Calculated properties

CuCrSe2 (space group R3m), (11-20) surface, 3.7 Å film by GGA-PBEsol → surface energy per unit area 0.47 J/m2
(11-20)-oriented HgS2Zn surface (space group R3m), d_slab = 5.9 Å by GGA-PBEsol → valence band maximum below the vacuum level 5.85 eV
hcp Rh (space group P63/mmc), (11-20) surface, 9.5 Å film by LDA (remark: doubtful: it includes the strain energy of another functional's geometry) → surface energy per unit area 3.03 J/m2
Sb2SeTe2 (space group R3m), sheet, 2 layers by r2SCAN+rVV10 (remark: doubtful) → electron affinity (EA) 4.03 eV
Sb4S3Te3 (space group C2/m), (010) surface, 6.1 Å film by revPBE → electron affinity (EA) 4.27 eV
monoclinic InSe, 2D slab, 1-layer by PBE+D3(BJ) → cleaving energy 0.47 J/m2
In4NPAs2 (space group Cm) by GGA-PBE (remark: doubtful) → G_VRH 26.87 GPa, VRH Young's modulus 70.22 GPa, VRH Poisson's ratio 0.307, HV (empirical estimate) 4.057 GPa, longitudinal wave velocity of the polycrystalline aggregate 4.203 km/s, transverse acoustic velocity vT in polycrystalline form 2.219 km/s
HfS4Sn (space group P-3m1) by LDA → calculated largest gap near EF 0.683 eV, calculated HOMO-LUMO gap 0.683 eV